First-principles data

When CaTe2 (I4/mcm, tetragonal) is calculated with PET-OMAD-S (machine-learned potential), the G_Hill is 24.62 GPa, the Hill Young's modulus E_H is 61.15 GPa, the single-crystal elastic constant C11 is 73.70 GPa, the single-crystal elastic constant C12 is 41.51 GPa, the single-crystal elastic constant C13 is 20.53 GPa and the single-crystal elastic constant C33 is 54.28 GPa.

We ran PBEsol on Ga4PAsSb2 (Pmm2) and found that its G_Hill is 35.02 GPa, its Hill Young's modulus E_H is 88.11 GPa, its Poisson's ratio (Voigt–Reuss–Hill average) is 0.258, its empirical Vickers hardness estimate is 5.288 GPa, its longitudinal sound velocity v_l (polycrystalline) is 4.519 km/s and its aggregate shear-wave velocity V_S is 2.581 km/s.

When Ga5HfTi2 (I4mm, tetragonal) is calculated with PET-OMat-S (machine-learned potential) (remark: doubtful: the cell is unstable against strain in DFT), the G_Hill is 11.57 GPa, the Hill Young's modulus E_H is 33.47 GPa, the single-crystal elastic constant C11 is 110.8 GPa, the single-crystal elastic constant C12 is 108.0 GPa, the single-crystal elastic constant C13 is 91.46 GPa and the single-crystal elastic constant C33 is 128.8 GPa.

We ran MACE-MPA-0 (machine-learned potential) on Ta3Ir5 (Amm2) and found that its G_Hill is 121.3 GPa, its Hill Young's modulus E_H is 323.8 GPa, its Poisson's ratio (Voigt–Reuss–Hill average) is 0.334, its longitudinal sound velocity v_l (polycrystalline) is 4.918 km/s, its aggregate shear-wave velocity V_S is 2.454 km/s and its Θ_D (elastic) is 328.8 K.

We ran PET-OMat-S (machine-learned potential) on Au2GaZr3 (P4/mmm, tetragonal) and found that its G_Hill is 30.73 GPa, its Hill Young's modulus E_H is 84.80 GPa, its single-crystal elastic constant C11 is 122.9 GPa, its single-crystal elastic constant C12 is 107.1 GPa, its single-crystal elastic constant C13 is 111.6 GPa and its single-crystal elastic constant C33 is 173.4 GPa.

We ran PET-MAD-S 1.6 (machine-learned potential) on Cd2MgS4Zn (P3m1, trigonal) and found that its G_Hill is 19.21 GPa, its Hill Young's modulus E_H is 52.23 GPa, its single-crystal elastic constant C11 is 86.69 GPa, its single-crystal elastic constant C12 is 49.91 GPa, its single-crystal elastic constant C13 is 44.57 GPa and its single-crystal elastic constant C33 is 107.3 GPa.

We ran PET-OMAD-S (machine-learned potential) on CaScS2 (P63/mmc) and found that its G_Hill is 46.11 GPa, its Hill Young's modulus E_H is 116.3 GPa, its single-crystal elastic constant C11 is 131.4 GPa, its single-crystal elastic constant C12 is 47.82 GPa, its single-crystal elastic constant C13 is 58.03 GPa and its single-crystal elastic constant C33 is 142.8 GPa.

We ran PET-OMat-S (machine-learned potential) on InPt4Y (F-43m, cubic) and found that its G_Hill is 56.25 GPa, its Hill Young's modulus E_H is 150.8 GPa, its single-crystal elastic constant C11 is 213.3 GPa, its single-crystal elastic constant C12 is 129.8 GPa, its single-crystal elastic constant C44 is 68.65 GPa and its Poisson's ratio (Voigt–Reuss–Hill average) is 0.341.

When MoNbSi6Ta (P2, monoclinic) is calculated with PET-MAD-S 1.6 (machine-learned potential), the G_Hill is 146.8 GPa, the Hill Young's modulus E_H is 344.9 GPa, the Poisson's ratio (Voigt–Reuss–Hill average) is 0.175, the longitudinal sound velocity v_l (polycrystalline) is 7.238 km/s, the aggregate shear-wave velocity V_S is 4.542 km/s and the Θ_D (elastic) is 618.4 K.

When Mo2Nb2W (I4/mmm, tetragonal) is calculated with PET-OMat-S (machine-learned potential), the G_Hill is 76.26 GPa, the Hill Young's modulus E_H is 205.6 GPa, the single-crystal elastic constant C11 is 370.9 GPa, the single-crystal elastic constant C12 is 155.9 GPa, the single-crystal elastic constant C13 is 154.2 GPa and the single-crystal elastic constant C33 is 360.2 GPa.

We ran PET-OMat-S (machine-learned potential) on AuPSr2 (Fm-3m, cubic) and found that its G_Hill is 22.58 GPa, its Hill Young's modulus E_H is 57.71 GPa, its single-crystal elastic constant C11 is 95.57 GPa, its single-crystal elastic constant C12 is 17.15 GPa, its single-crystal elastic constant C44 is 15.34 GPa and its Poisson's ratio (Voigt–Reuss–Hill average) is 0.278.

We ran PET-OMat-S (machine-learned potential) on NbSi4Ti4V (P4/m, tetragonal) and found that its G_Hill is 101.0 GPa, its Hill Young's modulus E_H is 249.5 GPa, its highest Γ-point phonon frequency of the simulation cell is 467.9 1/cm, its E_mix (ref. Ti2NbSi2 and Ti2VSi2, both P4/mbm) is 5.578 meV/atom, its Poisson's ratio (Voigt–Reuss–Hill average) is 0.235 and its longitudinal sound velocity v_l (polycrystalline) is 7.699 km/s.

When AlPt5 (P4/mmm, tetragonal) is calculated with EAM (force field), the G_Hill is 57.64 GPa, the Hill Young's modulus E_H is 159.6 GPa, the single-crystal elastic constant C11 is 332.7 GPa, the single-crystal elastic constant C12 is 183.8 GPa, the single-crystal elastic constant C13 is 197.8 GPa and the single-crystal elastic constant C33 is 260.2 GPa.

We ran PET-OMat-S (machine-learned potential) on Cd2P4SiSn (I-4, tetragonal) and found that its G_Hill is 33.05 GPa, its Hill Young's modulus E_H is 84.39 GPa, its single-crystal elastic constant C11 is 93.69 GPa, its single-crystal elastic constant C12 is 45.29 GPa, its single-crystal elastic constant C13 is 50.08 GPa and its single-crystal elastic constant C33 is 88.18 GPa.

We ran PBEsol on GaLiSe2 (P-4m2, tetragonal) and found that its G_Hill is 16.71 GPa, its Hill Young's modulus E_H is 44.19 GPa, its single-crystal elastic constant C11 is 90.02 GPa, its single-crystal elastic constant C12 is 13.20 GPa and its single-crystal elastic constant C13 is 28.64 GPa.

We ran MACE-MPA-0 (machine-learned potential) on Hg3S2Se (Immm, orthorhombic) and found that its G_Hill is 18.79 GPa, its Hill Young's modulus E_H is 51.16 GPa, its Poisson's ratio (Voigt–Reuss–Hill average) is 0.361, its longitudinal sound velocity v_l (polycrystalline) is 3.095 km/s, its aggregate shear-wave velocity V_S is 1.442 km/s and its Θ_D (elastic) is 170.4 K.